Formula & Space group & System & Theory & Remark & Result \\
\hline
Cu$_{2}$SnCl$_{6}$ & R3, No. 146 & cadmium dopant on a copper site (Cd$_\text{Cu}$) (site 2 of 2), 1 in 8 & HSE06+D3(BJ) & - & theoretical widest band gap in the vicinity of the Fermi level 1.735 eV; M$_{tot}$ per cell 1 μB; largest local spin magnetic moment μ$_{spin}$ 0.304 μB \\
In4Al2P3As3 & Pmm2 & Sn substituting for P (site 2 of 3), 1 in 6 & r²SCAN+D3(BJ)+SOC & - & theoretical widest band gap in the vicinity of the Fermi level 0.630 eV; theoretical highest occupied to lowest unoccupied eigenvalue gap 0.000 eV \\
ordered CaPd$_{2}$P$_{0.5}$As$_{1.5}$ & P$\bar{4}$m2, No. 115 & - & mBEEF & - & electronic DOS in a window of about ±0.4 eV centered on the Fermi energy 0.443 states/eV per atom \\
W$_{2}$TiSi$_{2}$C$_{5}$ & R3m, No. 160 & germanium dopant on a silicon site (Ge$_\text{Si}$) (site 2 of 2), 1 in 8 & PET-OMat-S (machine-learned potential) & - & energy of substitution 1.1 eV \\
gamma-Nb$_{4}$N$_{3}$ & - & sodium dopant on a niobium site (Na$_\text{Nb}$) (5-fold site), 1 in 20 & DFT-PBEsol & - & energy of substitution 1.8 eV \\
TaWMo2N4 & C2 & neutral N vacancy (next to 3 Mo, 1 Ta and 2 W), 24-atom cell & DFT-PBEsol & - & electronic DOS in a window of about ±0.4 eV centered on the Fermi energy 0.389 states/eV per atom \\
VW$_{2}$Ge$_{3}$Si$_{3}$ & I4mm, No. 107 & - & DFT-r2SCAN & - & electronic DOS in a window of about ±0.2 eV centered on the Fermi energy 0.284 states/eV per atom \\
Hf$_{7}$TaC$_{6}$N$_{2}$ & Cm, No. 8 & neutral vacancy on the hafnium sublattice (V$_\text{Hf}$) (site 7 of 7), 48-atom cell, from the pure elements & WC & doubtful: it includes the strain energy of another functional's geometry & formation energy E$_{f}$ 7.7 eV \\
lead ferrotantalate(100) slab & I4/m, No. 87 & 11.2 Å film & DFT-PBEsol & not the ground state & E$_{vac}$ − E$_{CBM}$ 4.9 eV \\
Co$_{2}$Sn$_{3}$ & P6$_{3}$/mmc, No. 194 & - & optB88-vdW & - & electronic DOS in a window of about ±0.2 eV centered on the Fermi energy 0.749 states/eV per atom \\
Mn2ZrWO8 & Cmmm & (010) surface, 10.5 Å film & DFT-HSE06 & not the ground state & theoretical band gap 2.3 eV \\
Sb$_{2}$AsS$_{2}$ & C2/m, No. 12 & aluminum dopant on a sulfur site (Al$_\text{S}$) (3-fold site), 8.33% Al & HSE06+D3(BJ) & - & electronic DOS in a window of about ±0.4 eV centered on the Fermi energy 0.141 states/eV per atom \\
Ag4In & R-3m & (0001) surface, 11.7 Å film & r²SCAN+SOC & - & work function 4.4 eV \\
NaCa$_{3}$Bi$_{2}$H(100) slab & Immm, No. 71 & 11.5 Å film & DFT (LDA) & doubtful: it includes the strain energy of another functional's geometry & surface energy γ 1.0 J m-2 \\
MnCo$_{3}$ & R$\bar{3}$m, No. 166 & - & DFT-r2SCAN & - & electronic DOS in a window of about ±0.4 eV centered on the Fermi energy 1.091 states/eV per atom; spin polarization P close to the Fermi level -47.82 % \\
AgCu$_{3}$Au$_{4}$Sn$_{4}$(010) slab & C2/m, No. 12 & 19.6 Å film & DFT-HSE06 & - & work function 4.6 eV \\
α-SnO & P4/nmm & Pd substituting for Sn, 1 in 16 & r²SCAN+rVV10 & - & length of lattice vector a 3.803 Å; c-axis length 4.778 Å; average distance from the impurity site to the 4 nearest atoms 2.006 Å; per-atom volume change ΔV/V$_{0}$ 0.880 % \\
AgCu$_{2}$Al$_{4}$ & R$\bar{3}$m, No. 166 & zinc dopant on an aluminum site (Zn$_\text{Al}$) (next to 12 Al), 1 in 16 & DFT-r2SCAN & - & electronic DOS in a window of about ±0.4 eV centered on the Fermi energy 0.258 states/eV per atom \\
4Hb-tantalum disulphide & P6$_{3}$/mmc, No. 194 & gadolinium dopant on a tantalum site (Gd$_\text{Ta}$) (site 2 of 2), 25% Gd & rVV10 & - & length of lattice vector a 3.476 Å; c-axis length 23.91 Å; average distance from the impurity site to the 6 nearest atoms 2.703 Å; per-atom volume change ΔV/V$_{0}$ 5.376 % \\
TiMo & Pmmn, No. 59 & neutral titanium-on-molybdenum antisite (Ti$_\text{Mo}$) (8-fold site), 32-atom cell & DFT-r2SCAN & - & average outward relaxation of the first-neighbor shell around the defect 0.043 Å; largest host-atom relaxation distance 0.053 Å \\
V$_{3}$Mo$_{5}$N$_{8}$ & P$\bar{6}$m2, No. 187 & - & DFT-r2SCAN & - & formation energy -0.8 eV atom⁻¹ \\
In2Sn5 & Immm & (100) surface, 8.4 Å film & DFT-PBEsol & doubtful: the cell's symmetry or starting geometry may have kept it from a lower structure & surface energy γ 0.4 J m-2 \\
As$_{14}$Au$_{2}$Te$_{19}$ & P1, No. 1 & far pair & r²SCAN+rVV10 & doubtful: the cells may differ in a second way, such as a distortion that only some of them made, so their differences needn't come from the stated change & pairwise interaction energy ΔE$_{int}$ (positive = repulsive) -0.401 eV \\
Cd$_{5}$ZnS$_{2}$Se$_{4}$(10$\bar{1}$0) slab & P31m, No. 157 & 6.3 Å film & DFT-PBEsol & - & theoretical band gap 1.8 eV \\